Computed values

GGA-PBEsol run on orthorhombic Pd2GeSi (#31), (100) surface, 6.9 Å thick film (remark: doubtful) finished: density of states within about 0.2 eV of the Fermi level = 0.340 states/eV per atom
GGA-PBE run on FeSb2 (iron diantimonide), (010) thin film, thickness ≈ 13 Å (remark: doubtful) finished: density of states within about 0.2 eV of the Fermi level = 0.633 states/eV per atom
GGA-PBEsol run on hexagonal niobium disilicide, (0001) surface, 8.8 Å thick film finished: work function = 4.05 eV; vs lab value: NbSi2 (P6222): work function 4.18 eV (298 K)
GGA-PBE run on TiTa2W3 (P2/m), (100) surface, 5.6 Å film finished: mean distance to the nearest neighbour = 2.615 Å, distance between the film's outermost nuclei = 4.224 Å, shortest distance between two atoms = 2.495 Å
PBE+D3(BJ) run on triclinic SnSeS (#1), 2D form, layer number N = 1 (remark: doubtful) finished: electron affinity = 5.22 eV
GGA-PBEsol run on monoclinic tin platinum selenide Sn3PtSe8 (#10), substitutional Sb impurity at the Sn site (site 3 of 3), substituted fraction x = 1/6 (remark: doubtful: it includes the strain energy of another functional's geometry) finished: substitution energy = 0.70 eV
HSEsol run on monoclinic TeSe (#5), neutral O at an interstitial site, simulation box of 36 atoms finished: calculated widest gap near the Fermi level = 0.966 eV, calculated gap between filled and empty levels = 0.966 eV; vs lab value: undoped Se0.5Te0.5 (alloy, P3121): optical gap 0.75 eV (approximate, nominal composition, optical absorption)
GGA-PBE run on monoclinic Ti8Si7Ge (#10), substitutional As impurity at the Si site (site 5 of 5), substituted fraction x = 1/14 finished: density of states within about 0.4 eV of the Fermi level = 0.590 states/eV per atom
GGA-PBEsol run on rhombohedral bismuth (#166), (0001) surface, 11.6 Å thick film finished: work function = 4.27 eV; vs lab value: Bi (rhombohedral, R-3m): work function 4.4 eV (photoelectric)
r²SCAN run on rhombohedral potassium cadmium arsenide K4CdAs2 (#166), substitutional Sr impurity at the K site (10-fold site), substituted fraction x = 1/16 finished: substitution energy = -0.28 eV
GGA-PBE run on monoclinic Ga4Al2P3As3 (#8), substitutional Si impurity at the P site (next to 1 Al and 3 Ga), substituted fraction x = 1/9 finished: lattice constant a = 6.869 Å, lattice constant b = 11.88 Å, lattice constant c = 6.563 Å, mean distance from the doped site to its 4 nearest neighbours = 2.409 Å, change in volume per atom = 0.512 %
LDA run on CdSiO3 (C2/m), (100) surface, 20.2 Å film finished: ionization energy = 7.40 eV